A neutral vacant nitrogen site (site 1 of 2) in Zr5C2N3 in #139 (50-atom cell, from the pure elements) was studied in BEEF-vdW (remark: doubtful: it includes the strain energy of another functional's geometry), where its ΔEf equals 3.09 eV. Within r2SCAN, the (010) surface of BeGeN2 in Pna21 (5.9 Å film) is found to have an E_vac − E_VBM of 6.26 eV. Within SevenNet-0 (machine-learned potential), Y2CoSi2 in #12 is found to have an average volume per atom of 18.9 A^3/atom. the (100) RbAgO2 surface in #63 (9.3 Å film) was studied in HISS, where its calculated E_gap equals 3.19 eV. Al substituting for Ga in YCoGa in P31m (1 in 9) was studied in r2SCAN+SOC (remark: doubtful: it includes the strain energy of another functional's geometry), where its substitutional energy equals -0.11 eV. NbW2S5Te in #8 was studied in r2SCAN+D3(BJ), where its cell parameter a equals 12.74 Å, its b equals 3.296 Å, its lattice constant c equals 9.977 Å, its density ρ equals 6.996 g/cm³, its average distance from each atom to its closest neighbor equals 2.444 Å and its interaxial angle β in the conventional cell equals 122.0 degrees. Within HSE06+D3(BJ), a free-standing 2D crystal of W3Mo2S5Se5 in #8 (1 layer) (remark: doubtful: it includes the strain energy of another functional's geometry) is found to have an E_form of -0.70 eV atom⁻¹. Bromine replacing sulfur (site 2 of 3) in MgCu2SiS4 in #31 (1 in 16) was studied in PBEsol, where its total spin magnetic moment of the cell equals 1 Bohr magnetons and its largest on-site spin moment equals 0.241 Bohr magnetons.